At the r²SCAN level, Sr2IrPtZn6 in Fm-3m shows an electrons per atom (filled shells, Ir 5d) of 8.7, a band centre from the Fermi level (filled shells, Ir 5d) of -2.84 eV, an electrons per atom (filled shells, Pt 5d) of 9.4, a band centre from the Fermi level (filled shells, Pt 5d) of -3.74 eV, an electrons per atom (filled shells, Zn 3d) of 10 and a band centre from the Fermi level (filled shells, Zn 3d) of -7.20 eV.